DFT results

InAsSb₂Se₂Te₄ (Imm2, orthorhombic) was studied in DFT (PBEsol), where its electronic density of states near the Fermi level (within about 0.4 eV) equals 0.539 states/eV per atom. Within r2SCAN meta-GGA, Mn substituting for Fe in bcc Fe (Im-3m) (1 in 32) is found to have an electronic density of states near the Fermi level (within about 0.4 eV) of 0.738 states/eV per atom, a spin polarization around the Fermi energy of -52.09 %, a total magnetic moment per cell of 84.01 μ_B and a largest local spin magnetic moment μ_spin of 3.076 μ_B.